Computed values

orthorhombic TiSnO4 [#65] by r2SCAN, harmonic → lowest zone-centre optical mode frequency calculated with r2SCAN (negative if imaginary) -104 cm^-1, highest zone-centre mode frequency from r²SCAN, neglecting LO–TO splitting 785 cm^-1, ω_min at cell-doubling q-points (r2SCAN, negative if imaginary) -93 cm^-1, largest imaginary phonon frequency (r2SCAN, given as negative, 0 if none) -104 cm^-1, maximum phonon wavenumber at the r2SCAN level 810 cm^-1
triclinic Sr8CeZr7O24 [#2] by r2SCAN, harmonic → lowest zone-centre optical mode frequency calculated with r2SCAN (negative if imaginary) 82 cm^-1, highest zone-centre mode frequency from r²SCAN, neglecting LO–TO splitting 770 cm^-1, ω_min at cell-doubling q-points (r2SCAN, negative if imaginary) 65 cm^-1, largest imaginary phonon frequency (r2SCAN, given as negative, 0 if none) 0 cm^-1, maximum phonon wavenumber at the r2SCAN level 770 cm^-1, r²SCAN mean phonon frequency 293 cm^-1
ZrNiZn5 [P4/mmm] by r2SCAN, harmonic → lowest zone-centre optical mode frequency calculated with r2SCAN (negative if imaginary) 71 cm^-1, highest zone-centre mode frequency from r²SCAN, neglecting LO–TO splitting 269 cm^-1, ω_min at cell-doubling q-points (r2SCAN, negative if imaginary) -94 cm^-1, largest imaginary phonon frequency (r2SCAN, given as negative, 0 if none) -94 cm^-1, maximum phonon wavenumber at the r2SCAN level 269 cm^-1
tetragonal MgAgSb [#120] by r2SCAN+rVV10, harmonic → lowest zone-centre optical mode frequency calculated with r2SCAN (negative if imaginary) 20 cm^-1, highest zone-centre mode frequency from r²SCAN, neglecting LO–TO splitting 251 cm^-1, ω_min at cell-doubling q-points (r2SCAN, negative if imaginary) 28 cm^-1, largest imaginary phonon frequency (r2SCAN, given as negative, 0 if none) 0 cm^-1, maximum phonon wavenumber at the r2SCAN level 251 cm^-1, r²SCAN mean phonon frequency 125 cm^-1
hexagonal MnFeGa [#194] by r2SCAN, harmonic → lowest zone-centre optical mode frequency calculated with r2SCAN (negative if imaginary) 105 cm^-1, highest zone-centre mode frequency from r²SCAN, neglecting LO–TO splitting 316 cm^-1, ω_min at cell-doubling q-points (r2SCAN, negative if imaginary) 84 cm^-1, largest imaginary phonon frequency (r2SCAN, given as negative, 0 if none) 0 cm^-1, maximum phonon wavenumber at the r2SCAN level 321 cm^-1, r²SCAN mean phonon frequency 187 cm^-1
orthorhombic Sc3BO6 [#62] by r2SCAN, harmonic → lowest zone-centre optical mode frequency calculated with r2SCAN (negative if imaginary) 117 cm^-1, highest zone-centre mode frequency from r²SCAN, neglecting LO–TO splitting 977 cm^-1, ω_min at cell-doubling q-points (r2SCAN, negative if imaginary) 72 cm^-1, largest imaginary phonon frequency (r2SCAN, given as negative, 0 if none) 0 cm^-1, maximum phonon wavenumber at the r2SCAN level 1076 cm^-1, r²SCAN mean phonon frequency 449 cm^-1
spinel MgRh2O4 by r2SCAN, harmonic → lowest zone-centre optical mode frequency calculated with r2SCAN (negative if imaginary) 178 cm^-1, highest zone-centre mode frequency from r²SCAN, neglecting LO–TO splitting 622 cm^-1, ω_min at cell-doubling q-points (r2SCAN, negative if imaginary) 93 cm^-1, largest imaginary phonon frequency (r2SCAN, given as negative, 0 if none) 0 cm^-1, maximum phonon wavenumber at the r2SCAN level 645 cm^-1, r²SCAN mean phonon frequency 399 cm^-1
monoclinic Ca8Mn8ZrSi7O32 [#8] by harmonic phonons (r2SCAN, with PBEsol+U's Born charges) → lowest zone-centre optical mode frequency calculated with r2SCAN (negative if imaginary) 67 cm^-1, highest zone-centre mode frequency from r²SCAN, neglecting LO–TO splitting 963 cm^-1, ω_min at cell-doubling q-points (r2SCAN, negative if imaginary) 46 cm^-1, largest imaginary phonon frequency (r2SCAN, given as negative, 0 if none) 0 cm^-1, maximum phonon wavenumber at the r2SCAN level 1003 cm^-1, r²SCAN mean phonon frequency 392 cm^-1
hexagonal SrIr3B2 [#191] by r2SCAN, harmonic → lowest zone-centre optical mode frequency calculated with r2SCAN (negative if imaginary) 92 cm^-1, highest zone-centre mode frequency from r²SCAN, neglecting LO–TO splitting 642 cm^-1, ω_min at cell-doubling q-points (r2SCAN, negative if imaginary) 74 cm^-1, largest imaginary phonon frequency (r2SCAN, given as negative, 0 if none) 0 cm^-1, maximum phonon wavenumber at the r2SCAN level 693 cm^-1, r²SCAN mean phonon frequency 261 cm^-1
trigonal LaAuZnAs2 [#156] by r2SCAN+rVV10, harmonic → lowest zone-centre optical mode frequency calculated with r2SCAN (negative if imaginary) 45 cm^-1, highest zone-centre mode frequency from r²SCAN, neglecting LO–TO splitting 188 cm^-1, ω_min at cell-doubling q-points (r2SCAN, negative if imaginary) -24 cm^-1, largest imaginary phonon frequency (r2SCAN, given as negative, 0 if none) -24 cm^-1, maximum phonon wavenumber at the r2SCAN level 225 cm^-1
trigonal Al2WO6 [#162] by r2SCAN, harmonic → lowest zone-centre optical mode frequency calculated with r2SCAN (negative if imaginary) 263 cm^-1, highest zone-centre mode frequency from r²SCAN, neglecting LO–TO splitting 879 cm^-1, ω_min at cell-doubling q-points (r2SCAN, negative if imaginary) 107 cm^-1, largest imaginary phonon frequency (r2SCAN, given as negative, 0 if none) 0 cm^-1, maximum phonon wavenumber at the r2SCAN level 893 cm^-1, r²SCAN mean phonon frequency 460 cm^-1
cubic ScNi [#221] by r2SCAN, harmonic → lowest zone-centre optical mode frequency calculated with r2SCAN (negative if imaginary) 201 cm^-1, highest zone-centre mode frequency from r²SCAN, neglecting LO–TO splitting 201 cm^-1, ω_min at cell-doubling q-points (r2SCAN, negative if imaginary) 80 cm^-1, largest imaginary phonon frequency (r2SCAN, given as negative, 0 if none) 0 cm^-1, maximum phonon wavenumber at the r2SCAN level 287 cm^-1, r²SCAN mean phonon frequency 161 cm^-1